We ran r2SCAN+rVV10 on the reaction O-Ni(C5H5)* + H2 → O-NiH* + CpH (co-reactant's ligand exchange; following O-H* + NiCp2 → O-Ni(C5H5)* + CpH; the grafted Ni is bonded to one O of the surface) on OH-terminated α-cristobalite SiO$_2$(101), 4.9 single SiOH/nm² (1.63 nm² cell) and found that its r(Ni-H), bond formed, in the product geometry is 1.52 Å.